First-principles data

Ca<sub>2</sub>CdPBi [Cmc2<sub>1</sub>] | r2SCAN | hole eff. mass (directional harmonic avg.) 0.149 m_e
C<sub>6</sub>H<sub>4</sub>Br<sub>2</sub>O<sub>2</sub>S [Pc] | r²SCAN+D3(BJ) | hole eff. mass (directional harmonic avg.) 4.558 m_e
Ga<sub>2</sub>STe<sub>2</sub> [Imm2], +1.5% biaxial strain in the (100) plane | TASK | hole eff. mass (directional harmonic avg.) 0.540 m_e
La2YBiO4Te2 [Amm2], -3% uniaxial strain along [010] | PBEsol | hole eff. mass (directional harmonic avg.) 0.557 m_e | energy difference ΔE with respect to the unstrained lattice 7.958 meV atom⁻¹ | axial stress under uniaxial loading (tensile positive) -4.132 GPa
B-vanadium(V) oxide | PBEsol | hole eff. mass (directional harmonic avg.) 1.782 m_e
Na4MgSi2Se6 [C2], -1% uniaxial strain along [100] | MS1 (remark: doubtful) | hole eff. mass (directional harmonic avg.) 1.487 m_e
C<sub>18</sub>H<sub>14</sub>O<sub>2</sub>Se<sub>2</sub> [P-1] | r²SCAN+rVV10+SOC (remark: doubtful) | hole eff. mass (directional harmonic avg.) 1.481 m_e
CdLuCsSe<sub>3</sub> [Cmcm] | SCAN | hole eff. mass (directional harmonic avg.) 0.507 m_e
LaH<sub>2</sub>Br [R-3m] | r²SCAN+rVV10 | hole eff. mass (directional harmonic avg.) 0.563 m_e
In2Al4As5P [P3m1] | TASK | hole eff. mass (directional harmonic avg.) 0.317 m_e
NiZn<sub>2</sub>O<sub>3</sub> [P-3m1] | r2SCAN (remark: doubtful) | hole eff. mass (directional harmonic avg.) 0.961 m_e
AsCl<sub>5</sub> (arsenic pentachloride) [P6<sub>3</sub>/mmc], on the lattice of SbCl5 | HSE06+D3 (remark: doubtful) | hole eff. mass (directional harmonic avg.) 5.433 m_e
PtPdSe<sub>2</sub>O<sub>6</sub> [P-1], -1% uniaxial strain along [001] | LDA | hole eff. mass (directional harmonic avg.) 2.337 m_e
V<sub>2</sub>Se<sub>3</sub>SH<sub>2</sub> [R3m] | LDA | hole eff. mass (directional harmonic avg.) 1.699 m_e
CO<sub>2</sub> (carbon dioxide) [P4<sub>2</sub>/mnm], at 4 GPa | LDA (remark: doubtful) | hole eff. mass (directional harmonic avg.) 1.732 m_e
HgCsN<sub>3</sub>O<sub>6</sub> [R3] | PBEsol (remark: doubtful) | hole eff. mass (directional harmonic avg.) 1.288 m_e